* VTi2Si2C5 in P3m1: AM05 E_f 0.02 eV/atom
* CrRhNi2 in F222, +1.2% biaxial strain in the (001) plane: PBEsol (remark: doubtful: it relaxed to a cell whose proportions differ from the given one's by over 8%) reflectivity at 589 nm 74.57 %, refractive index at 589 nm 3.519, k at 589 nm 5.909, refractive index at 193 nm 0.858, k at 193 nm 2.016
* CoNi6Cu5 in Immm: PBEsol E_f 0.05 eV/atom
* MgAg2SnSe4 (magnesium silver tin selenide) in I-42m, (110) in-plane biaxial strain of +0.75%: r²SCAN mean atomic volume 27.6 Å^3/atom